First-principles data

When thermal ALD of ruthenium films on the Ru(101̄5) substrate by sequential exposures to [Ru(acac)3] and O₂ (doses: 10 Pa for 2 s then 100 Pa for 10 s, with 5 s purges, acac: acetylacetonate) is calculated with a mean-field microkinetic model on optB88-vdW//rev-vdW-DF2 (worse than guessing on published processes) (remark: this model missed its lab check; every site acts as a step edge in the model; the precursor already loosens a ligand as it lands; the model has no sink for the precursor's carbon, so any that stays limits growth; saturation is unsure, as dense layers rebuild the surface; self-limited growth), the net Ru growth per cycle (300 °C) is 2.8 atoms/nm² and the net Ru growth per cycle (400 °C) is 2.6 atoms/nm².